DFT results

Formula & Case & Theory & Remark & Result \\
\hline
Rb–Tc pair (neutral atoms, isolated) & pair energy minus the sum of the isolated-atom energies, lowest state found & scalar-relativistic Hartree-Fock & not checked against measurements & interaction energy (0.8 Å apart) 493.4 eV; interaction energy (0.9 Å apart) 315.0 eV; interaction energy (1 Å apart) 202.6 eV; interaction energy (1.1 Å apart) 132.0 eV; interaction energy (1.2 Å apart) 87.29 eV; interaction energy (1.3 Å apart) 59.16 eV \\
Ca–Fe pair (neutral atoms, isolated) & pair energy minus the sum of the isolated-atom energies, lowest state found & scalar-relativistic Hartree-Fock & not checked against measurements & interaction energy (1.8 Å apart) 6.331 eV; interaction energy (2 Å apart) 4.309 eV; interaction energy (2.2 Å apart) 2.847 eV \\
Co–Ba pair (neutral atoms, isolated) & pair energy minus the sum of the isolated-atom energies, lowest state found & scalar-relativistic Hartree-Fock & not checked against measurements & interaction energy (2.2 Å apart) 3.822 eV \\
H–He pair (neutral atoms, isolated) & pair energy minus the sum of the isolated-atom energies, lowest state found & scalar-relativistic ωB97M-V & not checked against measurements & interaction energy (0.9 Å apart) 2.582 eV; interaction energy (1 Å apart) 1.971 eV; interaction energy (1.1 Å apart) 1.507 eV; interaction energy (1.2 Å apart) 1.152 eV; interaction energy (1.3 Å apart) 0.881 eV; interaction energy (1.4 Å apart) 0.674 eV \\
isolated neutral Ne–Ne diatomic system & pair energy minus the sum of the isolated-atom energies, lowest state found & scalar-relativistic r2SCAN & this method missed its lab check on noble gases' repulsion below 80 eV & interaction energy (2.4 Å apart) 0.029 eV; interaction energy (2.6 Å apart) 0.002 eV \\
an isolated pair of neutral P and Cu atoms & lowest electronic state found, relative to the separate atoms & scalar-relativistic PBE0 & not checked against measurements & interaction energy (1.1 Å apart) 35.18 eV; interaction energy (1.2 Å apart) 21.88 eV; interaction energy (1.3 Å apart) 13.24 eV; interaction energy (1.4 Å apart) 7.510 eV; interaction energy (1.5 Å apart) 3.707 eV; interaction energy (1.6 Å apart) 1.220 eV \\
an isolated pair of neutral Ne and Zn atoms & lowest electronic state found, relative to the separate atoms & scalar-relativistic PBE0 & not checked against measurements & interaction energy (2.8 Å apart) 0.084 eV; interaction energy (3 Å apart) 0.040 eV \\
Sc–Xe pair (neutral atoms, isolated) & pair energy minus the sum of the isolated-atom energies, lowest state found & scalar-relativistic CCSD(T) & not checked against measurements & interaction energy (0.4 Å apart) 3526.1 eV; interaction energy (0.45 Å apart) 2572.9 eV; interaction energy (0.5 Å apart) 1916.7 eV; interaction energy (0.6 Å apart) 1078.2 eV; interaction energy (0.7 Å apart) 646.6 eV; interaction energy (0.8 Å apart) 416.6 eV \\
Ne–Ba pair (neutral atoms, isolated) & pair energy minus the sum of the isolated-atom energies, lowest state found & scalar-relativistic ωB97M-V & not checked against measurements & interaction energy (3.25 Å apart) 0.081 eV; interaction energy (3.5 Å apart) 0.046 eV \\
an isolated pair of neutral Al and Bi atoms & lowest electronic state found, relative to the separate atoms & scalar-relativistic LDA & not checked against measurements; lacks spin-orbit coupling, which matters here & interaction energy (1.6 Å apart) 9.777 eV; interaction energy (1.8 Å apart) 2.780 eV; interaction energy (2 Å apart) -0.434 eV; interaction energy (2.2 Å apart) -1.692 eV; interaction energy (2.4 Å apart) -2.334 eV \\
an isolated pair of neutral Ti and Rh atoms & lowest electronic state found, relative to the separate atoms & scalar-relativistic CCSD(T) & not checked against measurements & interaction energy (0.7 Å apart) 532.1 eV; interaction energy (0.8 Å apart) 299.4 eV; interaction energy (0.9 Å apart) 173.4 eV; interaction energy (1 Å apart) 102.2 eV; interaction energy (1.1 Å apart) 59.98 eV; interaction energy (1.2 Å apart) 34.09 eV \\
Fe–Re pair (neutral atoms, isolated) & pair energy minus the sum of the isolated-atom energies, lowest state found & scalar-relativistic PBE0 & not checked against measurements; lacks spin-orbit coupling, which matters here & interaction energy (1.6 Å apart) 3.882 eV; interaction energy (1.8 Å apart) 1.505 eV; interaction energy (2 Å apart) -0.259 eV \\
an isolated pair of neutral Al and Ge atoms & lowest electronic state found, relative to the separate atoms & scalar-relativistic Hartree-Fock & not checked against measurements & interaction energy (1.1 Å apart) 45.84 eV; interaction energy (1.2 Å apart) 31.93 eV; interaction energy (1.3 Å apart) 22.37 eV; interaction energy (1.4 Å apart) 15.53 eV; interaction energy (1.5 Å apart) 10.58 eV; interaction energy (1.6 Å apart) 7.003 eV \\
an isolated pair of neutral P and Zn atoms & lowest electronic state found, relative to the separate atoms & scalar-relativistic Hartree-Fock & not checked against measurements & interaction energy (1.1 Å apart) 43.31 eV; interaction energy (1.2 Å apart) 29.68 eV; interaction energy (1.3 Å apart) 20.41 eV; interaction energy (1.4 Å apart) 14.05 eV; interaction energy (1.5 Å apart) 9.650 eV; interaction energy (1.6 Å apart) 6.615 eV \\
Zn–Os pair (neutral atoms, isolated) & pair energy minus the sum of the isolated-atom energies, lowest state found & scalar-relativistic LDA & not checked against measurements & interaction energy (0.35 Å apart) 7938.1 eV; interaction energy (0.4 Å apart) 5371.5 eV; interaction energy (0.45 Å apart) 3766.8 eV; interaction energy (0.5 Å apart) 2706.5 eV; interaction energy (0.6 Å apart) 1428.8 eV; interaction energy (0.7 Å apart) 774.9 eV \\
Mn–Rb pair (neutral atoms, isolated) & pair energy minus the sum of the isolated-atom energies, lowest state found & scalar-relativistic Hartree-Fock & not checked against measurements & interaction energy (0.25 Å apart) 9597.8 eV; interaction energy (0.3 Å apart) 6346.3 eV; interaction energy (0.35 Å apart) 4276.6 eV; interaction energy (0.4 Å apart) 2927.3 eV; interaction energy (0.45 Å apart) 2084.1 eV; interaction energy (0.5 Å apart) 1537.1 eV \\